Simulation summary

| Crystal | Symmetry | Case | Theory | Remark | WF [eV] |
|---|---|---|---|---|---|
| TaNb3O8 | Cmmm | (010) surface, 10.5 Å film | DFT-LDA | - | 4.18 |
| HfTaB<sub>2</sub> (hafnium tantalum boride) | No. 123 | (110) slab, d<sub>slab</sub> = 9.3 Å | r2SCAN+rVV10 | - | 5.10 |
| η2-AlCu | - | (100) slab, d<sub>slab</sub> = 10.9 Å | r2SCAN meta-GGA | - | 4.07 |
| TiMoSi2 | - | (100) film, about 8 Å thick (on the ordered crystal's own axes), with Zr for the outermost Ti | PBE+rVV10L | - | 3.92 |
| RuPt | P-6m2 | (11-20) surface, 6.8 Å film | r2SCAN meta-GGA | - | 5.02 |
| ZnIn2S4 | - | Al substituting for Zn in a sheet, under +1.2% of biaxial strain in its plane, 1 in 4 | PBE+D3(BJ) | doubtful | 3.84 |
| tr6-CaSi<sub>2</sub> | - | (11-20) slab, d<sub>slab</sub> = 9.7 Å | r2SCAN meta-GGA | - | 3.71 |
| LiAuO (lithium gold oxide) | No. 139 | (100) slab, d<sub>slab</sub> = 13.8 Å | DFT (PBE) | - | 5.87 |
| TiSe2 | - | Sb substituting for Ti in a sheet, under +3% of biaxial strain in its plane, 25% Sb | DFT (PBEsol) | - | 5.36 |
| GaTe (gallium telluride) | - | neutral Ga-on-Te antisite defect in a sheet, periodic cell with 36 atoms | RPBE | doubtful | 4.65 |
| Fe3CoPtNi | Amm2 | (010) surface, 7.4 Å film | r2SCAN meta-GGA | - | 4.65 |
| CoSi<sub>2</sub> (cobalt silicide) | - | (111)-oriented film, thickness ≈ 12 Å | revPBE | - | 4.93 |